Computed values

At the r2SCAN+D3(BJ) level, WVSe3Te in P3m1 shows a formation energy of -0.59 eV/atom.